Simulation summary

(0001̄)-oriented 4H-SiC with its surface capped by H atoms, neutral As atom on Si's site, 0.98 nm² cell by r²SCAN+rVV10 (remark: a state is metallic, and so sensitive to the k-mesh; a structure isn't fully relaxed) => mean length of the As atom's bonds to the host (in the second atomic layer) 1.92 Å
a-Al₂O₃ (7.2 OH/nm²), reaction [C4H9O3P]H* + MoOCl4 → [C4H9O3P]MoOCl3* + HCl at a full inhibitor layer of butylphosphonic acid (bound by BuPO3H2 + OH* → PC4H10O3* + H2O; 5.4 per nm²), less one molecule per cell,, 1.11 nm² cell, gas at 10 Pa by transition-state theory on rev-vdW-DF2//r²SCAN+rVV10 (remark: not checked against measurements; a chelated product may be lower; one patch of a glass that a learned potential made; the reference layer relaxed to a lower form; the slab has a lower form; with estimated vibrations) => log10 of the reverse rate constant in s⁻¹ at 400 °C 6.9